| Crystal | Space group | Case | Functional | Result |
|---|---|---|---|---|
| Mg2HfTiO6 | #146 | uniaxial strain ∥ [0001]: -1.5% | PBEsol+DMFT | largest lasting moment of a d shell in the paramagnet 0.000 μB; largest instantaneous moment of a d shell 1.159 μB |
| TiV2Co6Sn3 | #71 | - | PBEsol+DMFT | largest lasting moment of a d shell in the paramagnet 0.708 μB; largest instantaneous moment of a d shell 1.984 μB; mass enhancement of the quasiparticles 2.118 |
| CoPt2Ni | P-1 | - | PBEsol+DMFT | largest lasting moment of a d shell in the paramagnet 1.529 μB; largest instantaneous moment of a d shell 1.855 μB; mass enhancement of the quasiparticles 3.195 |
| PtNiSe4 | #12 | using the PtNiS4 cell parameters | PBEsol+DMFT | largest lasting moment of a d shell in the paramagnet 0.075 μB; largest instantaneous moment of a d shell 0.966 μB; mass enhancement of the quasiparticles 1.079 |
| Ti2GaN | #166 | - | PBEsol+DMFT | largest lasting moment of a d shell in the paramagnet 0.111 μB; largest instantaneous moment of a d shell 1.548 μB; mass enhancement of the quasiparticles 1.196 |
| PdPt2As2 | R-3m | on the lattice of PdPt2Sb2 | PBEsol+DMFT | largest lasting moment of a d shell in the paramagnet 0.024 μB; largest instantaneous moment of a d shell 0.763 μB; mass enhancement of the quasiparticles 1.018 |
| full-Heusler ScCo2Sn | - | ε_biax = +1.5% in the (001) plane | PBEsol+DMFT | largest lasting moment of a d shell in the paramagnet 0.510 μB; largest instantaneous moment of a d shell 1.446 μB; mass enhancement of the quasiparticles 2.097 |
| TiRhAs | #216 | - | PBEsol+DMFT | largest lasting moment of a d shell in the paramagnet 0.006 μB; largest instantaneous moment of a d shell 1.556 μB |